{"formula": "CuO2", "sg": "Pnnm, orthorhombic", "case": "double counting: following, bands: pbesol, kelvin: 600", "xc": "PBEsol+DMFT at 600 K, paramagnetic", "largest long-lived local moment along one axis in paramagnetic DMFT [μ_B]": 0.88, "maximum DMFT instantaneous local moment √⟨m_z²⟩ [μ_B]": 0.95}
{"formula": "AlLaSiS5", "sg": "Cc, monoclinic", "xc": "r²SCAN+rVV10", "calculated smallest direct band-gap energy Eg,dir [eV]": 3.02}
{"formula": "Ta3SiBi2", "sg": "P-1, triclinic", "xc": "r²SCAN+rVV10", "atomic volume [Å3/atom]": 22.2}
{"formula": "Th2MnN4", "sg": "I4/mmm, tetragonal", "xc": "PBEsol", "largest atomic magnetic moment [μ_B]": 1.81, "volume magnetization μ0M [T]": 0.00, "Fermi-level spin polarization magnitude [%]": 0.00, "lowest energy among non-FM spin configurations, referenced to FM [meV per magnetic atom]": -332}
{"formula": "Re2RuZn2P3", "sg": "Pm", "xc": "PET-MAD, harmonic, on a structure that the potential relaxed and DFT didn't", "MLIP-predicted lowest ω_opt(Γ) (< 0 if imaginary) [cm-1]": -28, "maximum phonon frequency at Γ from a machine-learned interatomic potential (no NAC) [cm-1]": 590, "lowest phonon frequency at cell-doubling wavevectors from a machine-learning potential (negative if imaginary) [cm-1]": -28, "imaginary soft-mode frequency from an ML potential (most negative value, 0 if none) [cm-1]": -28, "highest phonon frequency from a machine-learned interatomic potential [cm-1]": 590}
{"formula": "In4As2S3", "sg": "Cc, monoclinic", "xc": "r²SCAN+rVV10", "atomic volume [Å3/atom]": 27.6}
{"formula": "MnSrGeO5", "sg": "P212121, orthorhombic", "xc": "r²SCAN+U", "largest atomic magnetic moment [μ_B]": 2.45, "volume magnetization μ0M [T]": 0.32, "lowest energy among non-FM spin configurations, referenced to FM [meV per magnetic atom]": 1}
{"formula": "Li6LaAs3", "sg": "R3m", "xc": "HSE06", "calculated band gap [eV]": 1.62}